Computed values

* Sc₃Au₂Al₄ (space group #12): DFT (r2SCAN) DOS within ~0.4 eV of EF 0.529 states/eV per atom
* TaCoCuAl (space group #216), Ir incorporated on the Co sublattice, 1 in 8: PBEsol0 calculated largest eigenvalue gap in the neighborhood of the Fermi level 0.976 eV, calculated HOMO-LUMO energy gap ΔEHL 0.976 eV
* Ir₁₂NiRu₃ (space group #71): DFT (r2SCAN) volume per atom 14 Å^3/atom
* YCu₄(001) (space group #139), 8.9 Å film: DFT (PBEsol) DOS within ~0.2 eV of EF 0.560 states/eV per atom
* BaScCuTe₃ (space group #11), Se incorporated on the Te sublattice (next to 3 Sc), 1 in 18: DFT (r2SCAN) a-axis lattice constant 9.068 angstrom, b lattice parameter 4.312 angstrom, c lattice constant 9.757 angstrom, average nearest-neighbor distance at the 3-coordinate dopant site 2.779 angstrom, change in cell volume per atom -1.212 %
* ZrTiMoPd(110) (space group #216), 6.8 Å film: EAM (force field) γ_surf 1.6 J/m^2
* Cd2ZnTe3 (space group C2): GAM harmonic mean of the directional hole effective masses 0.191 m_0
* TiTaMoIr, (110)-cut slab, about 9 Å thick, with Co for the outermost Ir: DFT (r2SCAN) DOS within ~0.2 eV of EF 0.690 states/eV per atom
* palladium silicide (space group #157), Bi incorporated on the Pd sublattice (4-fold site), 1 in 18: hybrid DFT (HSE06) substitutional energy 4.4 eV
* CoPtCuAl₅(110) (space group #99), 6.0 Å film: hybrid DFT (HSE06) (remark: doubtful: it includes the strain energy of another functional's geometry) γ_surf 1.4 J/m^2
* Y₂Sc₃GaN₆(100) (space group #12), 6.9 Å film: HISS (remark: doubtful: it includes the strain energy of another functional's geometry) γ_surf 0.9 J/m^2
* Cs2NbBr2I4 (space group C2/m), (001) surface, 13.1 Å film: TM DOS within ~0.2 eV of EF 1.216 states/eV per atom
* HfNi₂As₂(11-20) (space group #164), 7.9 Å film: DFT (PBEsol) γ_surf 1.4 J/m^2
* double perovskite MgLa₂IrO₆(010), 5.6 Å film: hybrid DFT (HSE06) (remark: doubtful: it includes the strain energy of another functional's geometry) γ_surf 1.4 J/m^2
* hcp aluminum (space group #194): DFT (r2SCAN) a-axis lattice constant 2.821 angstrom, c lattice constant 4.634 angstrom
* TaW₃Se₅Te₃ (space group #156), neutral interstitial Se, 48-atom cell, from the pure elements: DFT (r2SCAN) (remark: doubtful: it includes the strain energy of another functional's geometry) E_f 3.4 eV
* niobium disilicide (space group #151), Zr incorporated on the Nb sublattice, 1 in 9: DFT (r2SCAN) a-axis lattice constant 4.814 angstrom, c lattice constant 6.613 angstrom, average nearest-neighbor distance at the 10-coordinate dopant site 2.753 angstrom, change in cell volume per atom 1.396 %
* ZrTaMo₁₄ (space group #65), neutral missing Mo atom (site 4 of 6), 32-atom cell, from the pure elements: DFT (PBEsol) E_f 3.3 eV
* MgCu2Se2, (11-20) film, about 8 Å thick (on the ordered crystal's own axes): mBEEF calculated smallest direct gap 1.160 eV
* CaPt₇Bi₂P₂ (space group #139), Ni incorporated on the Pt sublattice (12-fold site), 1 in 14: DFT (r2SCAN) substitutional energy 1.2 eV
* Cd₄Hg₂Se₅Te (space group #156), neutral missing Te atom, 48-atom cell, from the pure elements: MACE-MPA-0+D3(BJ) (machine-learned potential) E_f 2.1 eV
* Sc₂AlN (space group #194), In incorporated on the Al sublattice, 1 in 8: DFT (LDA) (remark: doubtful: it includes the strain energy of another functional's geometry) substitutional energy -0.4 eV
* KNaTiF₆ (space group #149), neutral Cu interstitial, 27-atom cell: hybrid DFT (HSE06) calculated largest eigenvalue gap in the neighborhood of the Fermi level 2.398 eV, calculated HOMO-LUMO energy gap ΔEHL 0.070 eV, total magnetization of the cell 1 μB, maximum local spin moment 0.393 μB
* Na3LiWO5 (space group P-1), (001) surface, 14.1 Å film: r2SCAN+D3(BJ) VBM depth below vacuum 5.0 eV